First-principles data

Within r²SCAN, the (211) surface plane of Ho3Pt2 in P4/mbm, tetragonal is found to have a surface energy of 1.2 J/m².
thortveitite-type Mg2As2O7 in C2/m, monoclinic was studied in r2SCAN+rVV10, where its net magnetic moment equals 0.0 μB per atom.
Within r2SCAN+rVV10, CeThO4 in P-3m1, trigonal is found to have a bulk modulus of 183 GPa.
PbSi2O6 in P-31m, trigonal was studied in r2SCAN+rVV10, where its density equals 6.88 g/cm³, its energy above competing phases equals 34 meV/atom and its cohesive energy equals 5.66 eV/atom.
Within r²SCAN, NaSrPd4Si4 in P4mm, tetragonal is found to have a density of 6.04 g/cm³, an energy above competing phases of 80 meV/atom, a cohesive energy of 4.36 eV/atom and a states at Fermi level of 0.45 per eV per atom.
Fe4GeAs in P-62m, hexagonal was studied in r²SCAN, where its shear modulus equals 30 GPa and its Young's modulus equals 80 GPa.
Within r2SCAN+rVV10, the (10-17) surface plane of CsLuO2 in R-3m, rhombohedral is found to have a surface energy of 0.6 J/m².
Within r²SCAN, the (311) surface of Sr3PbGa8S16 in Fddd is found to have a surface energy of 0.5 J/m².
The (110) surface plane of B2 AuZn was studied in r²SCAN, where its surface energy equals 0.9 J/m².
Within r2SCAN+rVV10, RbNa2Li9Si12O30 in C2/m (face: (0 1 1)) is found to have a share of the equilibrium shape on its main form of face of 64 %.
The (103) surface plane of PdPt3Pb4 in P21/m, monoclinic was studied in r²SCAN, where its work function equals 4.2 eV.
SrSc7In8Te16 in C2/m, monoclinic was studied in r²SCAN, where its computed band gap equals 0.0 eV.